{"formula": "Rb2CdF4", "sg": "I4/mmm", "case": "(001) surface, 6.9 Å film", "xc": "sX-LDA", "remark": "doubtful: it includes the strain energy of another functional's geometry", "E_surf [J/m^2]": 0.27}
{"formula": "Ba6Mg5Ag", "sg": "Cmmm", "case": "(100) surface, 9.0 Å film", "xc": "PET-OMAD-S (machine-learned potential)", "E_surf [J/m^2]": 0.33}
{"formula": "OsLi3O4(010) slab", "sg": "C2/m", "case": "7.2 Å slab", "xc": "DFT (PBEsol)", "remark": "not the ground state", "E_surf [J/m^2]": 1.10}
{"formula": "In3AuSr3Ge2(10-10) slab", "sg": "P-62m", "case": "6.5 Å slab", "xc": "BLYP", "remark": "doubtful: it includes the strain energy of another functional's geometry", "E_surf [J/m^2]": 0.53}
{"formula": "Ag2ZnSiS4", "sg": "Pmn21", "case": "(010) surface, 13.8 Å film", "xc": "DFT (PBEsol)", "E_surf [J/m^2]": 0.25}
{"formula": "Ba2RuO2Se2", "sg": "C2/m", "case": "(010) surface, 8.0 Å film", "xc": "HSE12s", "remark": "doubtful: it includes the strain energy of another functional's geometry", "E_surf [J/m^2]": 0.66}
{"formula": "MoTaSi(010) slab", "sg": "Ima2", "case": "6.0 Å slab", "xc": "r2SCAN meta-GGA", "E_surf [J/m^2]": 3.10}
{"formula": "Al2InC(10-10) slab", "sg": "P6_3/mmc", "case": "5.4 Å slab", "xc": "PET-OMAD-S (machine-learned potential)", "E_surf [J/m^2]": 0.93}